Calculations on F adlayer on the Si-terminated CoSi₂(111) surface (supercell area of 1.12 nm²) with rev-vdW-DF2 (remark: not checked against measurements; the surface itself rearranges; the thin slab's top layer has slid) yield a mean formation energy per adsorbate (8.1 per nm², against F2(g)) of -3.99 eV.

With LDA, we obtain for wurtzite-structure AlN with 4.17% of its cation sites occupied by Nd (fully relaxed, single Al₄₆Nd₂N₄₈ SQS) a longitudinal sound speed along c at open circuit of 10.21 km/s.

Calculations on an O atom (bonded to 1 Ga and 2 Zn; 2.47 Å from the defect) at an O vacancy holding two H (charge +2; as one H on metal and a hydroxyl; the missing O was bonded to 1 In, 2 Ga and 1 Zn; nearest metals Ga at 1.7 Å, Ga at 2.2 Å, In at 2.4 Å, Zn at 2.5 Å and Zn at 3.6 Å) in amorphous 1:2:1 indium-gallium-zinc oxide with LAK on r²SCAN geometries (remark: such values missed their lab check; a learned potential made the glass) yield a quadrupole coupling C_Q of ¹⁷O of 3.95 MHz.

Calculations on the gas-phase dissociative ionization e⁻ + SnMe3I → SnMe3⁺ + I + 2 e⁻ with ωB97M-V//ωB97X-D3(BJ) (remark: not checked against measurements) yield a thermochemical threshold energy at 0 K of 9.30 eV.

With rev-vdW-DF2//r²SCAN+rVV10, we obtain for the removal of one surface atom as RuBr3(g) on initially bare Ru(0001), after adsorbing 5.3 Br per nm² (0.76 nm² cell) (remark: not checked against measurements; an upper bound) a removal energy (at the easiest site found, with any ligands taken from the surface) of 10.03 eV.

Calculations on dissociation of adsorbed SiBrCH₃ into SiCH₃* and Br* on Si-terminated t-WSi₂(112) (tetragonal) with rev-vdW-DF2 (remark: not checked against measurements) yield a reaction energy (each species adsorbed separately) of -0.28 eV.

With r²SCAN (VASP), we obtain for Sb on In's site at the intrinsic stacking fault on (111) in indium(III) antimonide in F4̄3m (net charge 0 e) (remark: not checked against measurements; the reference site may not be converged; no larger than its uncertainty) a change in the fault energy per 1% of sites (of the In sites, estimated for a dilute random solution) of -0.8 mJ/m².

Calculations on the aqueous-phase reaction between H₂O₂ and SiH(GeH₃)₃ forming H₂O and Si(OH)(GeH₃)₃ (1 M undissociated species in pure water, implicit solvent only) with ωB97M-V/C-PCM//B3LYP-D4 (remark: checked against only a few measurements) yield a Gibbs energy of reaction at 25 °C of -394.5 kJ/mol.